Calculated properties

compound & symmetry & system & method & remark & ΔE$_f$ [eV] \\
\hline
Ti2GaC & R-3m & neutral C vacancy, 28-atom cell, from the pure elements & PBEsol & - & 3.17 \\
KSb$_4$F$_{13}$ & #82 & neutral Sb monovacancy, pure-element reservoirs, 36-atom supercell & PBEsol & - & 4.50 \\
Al$_4$CuNiCo$_2$ & #38 & neutral interstitial N, pure-element reservoirs, 32-atom supercell & r2SCAN & - & 1.55 \\
TiZrHf$_2$O$_8$ & #12 & neutral antisite Zr on the Hf sublattice, pure-element reservoirs, 36-atom supercell & HSE06 & doubtful: it includes the strain energy of another functional's geometry & 0.39 \\
H$_2$Cu$_3$O$_2$F$_4$ & #14 & neutral O monovacancy, pure-element reservoirs, 44-atom supercell & PBEsol & not the ground state & 2.55 \\
ScAuSi & P-6m2 & neutral O interstitial, 24-atom cell, from the pure elements & r2SCAN & doubtful: the cell, or its vacuum, may be too small for this result & -2.99 \\
Mn$_3$Rb$_2$S$_4$ & #12 & neutral native Mn interstitial, pure-element reservoirs, 36-atom supercell & PBEsol & not the ground state & 0.90 \\
TaAlPb$_2$O$_6$ & #225 & neutral Pb monovacancy, pure-element reservoirs, 30-atom supercell & PBEsol & - & 4.13 \\
BiZrHf & #107 & neutral Zr monovacancy, pure-element reservoirs, 27-atom supercell & r2SCAN+SOC & doubtful: it includes the strain energy of another functional's geometry & 1.73 \\
Ag$_3$GeS$_4$ & #121 & neutral interstitial He, pure-element reservoirs, 32-atom supercell & PBEsol & - & 0.70 \\
Rh$_6$Hf$_2$C & #225 & neutral interstitial O, pure-element reservoirs, 36-atom supercell & PBEsol & - & 0.35 \\
Ta$_5$C$_2$N$_3$ & #8 & neutral C monovacancy (site 1 of 2), pure-element reservoirs, 30-atom supercell & HSE06 & doubtful: it includes the strain energy of another functional's geometry & 1.86 \\
Cu2In3Ga & P-4m2 & neutral In-on-Ga antisite, 24-atom cell, from the pure elements & PBEsol & - & 0.02 \\
Ca$_5$Sr$_4$Ba$_4$ & #2 & neutral antisite Ca on the Ba sublattice, pure-element reservoirs, 26-atom supercell & PET-OMat-S (machine-learned potential) & - & 0.03 \\
NiSiP$_2$ & #115 & neutral P monovacancy, pure-element reservoirs, 32-atom supercell & PET-OMat-S (machine-learned potential) & - & 2.47 \\
RhPdSrGe$_2$ & #119 & neutral Sr monovacancy, pure-element reservoirs, 25-atom supercell & r2SCAN+rVV10 & - & 3.56 \\
Pb$_2$Ag$_5$O$_6$ & #162 & neutral interstitial He, pure-element reservoirs, 39-atom supercell & MS-B86bl & doubtful: it includes the strain energy of another functional's geometry & 1.15 \\
Sn$_2$ZnCd$_3$O$_8$ & #6 & neutral Sn monovacancy (site 2 of 2), pure-element reservoirs, 28-atom supercell & r2SCAN+D3(BJ) & doubtful: it includes the strain energy of another functional's geometry & 11.61 \\
Ba5Ca & P4/mmm & neutral He interstitial, 24-atom cell, Ca-rich & r2SCAN & - & 0.69 \\
Al$_2$Au$_4$ScCa & #166 & neutral Au monovacancy (10-fold site), pure-element reservoirs, 32-atom supercell & PBEsol & - & 0.88 \\
InScY$_2$N$_4$ & #25 & neutral Y monovacancy (site 2 of 2), pure-element reservoirs, 32-atom supercell & LDA & doubtful: it includes the strain energy of another functional's geometry & 9.16 \\
Pt4AuCu & P4/mmm & neutral Au vacancy, 24-atom cell, from the pure elements & HSE06 & doubtful: it includes the strain energy of another functional's geometry & 1.06 \\
Ga$_4$In$_4$As$_3$Sb$_5$ & #1 & neutral antisite Sb on the Ga sublattice (site 4 of 4), pure-element reservoirs, 32-atom supercell & PBEsol & doubtful & 1.47 \\
Cu$_4$Sr$_2$AsSb$_3$ & #115 & neutral Cu monovacancy (site 3 of 3), pure-element reservoirs, 30-atom supercell & r2SCAN & - & 0.30 \\